| compound | space group | case | method | remark | charge-state transition level (+/2+) referenced to the VBM [eV] | charge-state transition level (+/2+) under the CBM [eV] | charge-state transition level (0/+) referenced to the VBM [eV] | charge-state transition level (0/+) under the CBM [eV] |
|---|---|---|---|---|---|---|---|---|
| Dy(IO$_3$)$_3$ | P2$_1$/c | vacant oxygen site ($\mathrm{Vac_{O}}$), Wyck. 4e, frac. coords [0.22, 0.21, 0.82] | r2SCAN with HSE06 band edges | further charges may be stable; 4f levels left out | 1.65 | 3.25 | 2.07 | 2.83 |